[r2SCAN+rVV10] AlN(0001) with 0.75 ML OH and 0.25 ML H2O on the top-layer Al atoms, band of the O-H stretch of OH bonded to Al (2 modes per cell), computational cell 1.0 nm² in area (remark: the slab has an unscreened polarization field; noisy force constants): intensity-weighted average harmonic wavenumber = 3784 1/cm, 0→1 transition wavenumber (Morse oscillator estimate) = 3596 1/cm, ω_harm (D in place of H) = 2754 1/cm
[DFT (r2SCAN)] amorphous In-Ga-Zn oxide (In:Ga:Zn = 1:1:4), Ga atom (bonded to 4 O; 3.66 Å from the defect) at an O vacancy holding one H (charge +1; as H on metal; the missing O was bonded to 4 Zn; nearest metals Zn at 2.1 Å, Zn at 2.3 Å, Zn at 2.4 Å, Zn at 2.6 Å and Zn at 3.3 Å) (remark: not checked against measurements; a learned potential made the glass; includes a lasting rearrangement of the glass; without the cell's charged background, about 0.2 eV higher per unit of positive charge; with the core hole its sign may differ): Ga 1s binding energy shift in the initial-state approximation, relative to the Ga mean in the pristine film = -0.28 eV, initial-state ΔBE(Ga 1s) vs. the same atom without the defect = 0.04 eV
[B3LYP-D4/C-PCM] the aqueous cleavage of the Si-Ge bond of SiH(SiH3)2-GeH3 (a cluster model of SiGe) by water, 3 further explicit waters, in pure water, direct path with no adduct (remark: this method missed its lab check; ωB97M-V's barriers for Ge and SiGe are far above those from measured etch rates): Gibbs energy change at 25 °C on going from the structure at the foot of the ωB97M-V barrier to the one at its top = 144.6 kJ/mol
[HSE06 on r2SCAN geometries] amorphous In-Ga-Zn oxide (In:Ga:Zn = 4:1:1), In atom (bonded to 5 O; 3.90 Å from the defect) at an O vacancy (charge 0; the missing O was bonded to 3 In and 1 Zn; nearest metals Zn at 1.9 Å, In at 2.0 Å, In at 2.1 Å, In at 2.3 Å and In at 3.7 Å) (remark: such values missed their lab check, which had only other elements; a learned potential made the glass; it may ionize in a larger cell): ¹¹⁵In quadrupolar coupling constant C_Q = -225 MHz